| Crystal | Symmetry | Case | Method | Remark | Result |
|---|---|---|---|---|---|
| HfZrS<sub>3</sub>Se | Pm, No. 6 | - | LDA | - | hole eff. mass (directional harmonic avg.) 0.426 mₑ |
| Ga<sub>4</sub>Te<sub>2</sub>SeS | R3m, No. 160 | - | LDA | - | hole eff. mass (directional harmonic avg.) 0.149 mₑ |
| C4H8N10O8 | P-1 | - | rVV10 | doubtful | hole eff. mass (directional harmonic avg.) 5.138 mₑ |
| Cs<sub>2</sub>MgClI<sub>3</sub> | Immm, No. 71 | - | r²SCAN | doubtful | hole eff. mass (directional harmonic avg.) 4.319 mₑ |
| MgHg2ZnTe4 | P-4m2 | +0.5% uniaxial strain along [001] | r²SCAN | - | hole eff. mass (directional harmonic avg.) 0.161 mₑ; E<sub>strained</sub> − E<sub>unstrained</sub> 0.069 meV/atom; uniaxial stress (+ tensile, − compressive) 0.134 GPa |
| LiYTi2O6 | R3 | -0.5% uniaxial strain along [11-20] | HSE06 | doubtful | hole eff. mass (directional harmonic avg.) 5.901 mₑ |
| chalcopyrite ZnSiAs<sub>2</sub> | - | +1.2% uniaxial strain along [001] | r²SCAN | - | hole eff. mass (directional harmonic avg.) 0.220 mₑ; E<sub>strained</sub> − E<sub>unstrained</sub> 0.767 meV/atom; uniaxial stress (+ tensile, − compressive) 1.010 GPa |
| SrPb<sub>2</sub>Br<sub>6</sub> | R-3m, No. 166 | on the lattice of CaPb2Br6 | rVV10 | - | hole eff. mass (directional harmonic avg.) 0.825 mₑ |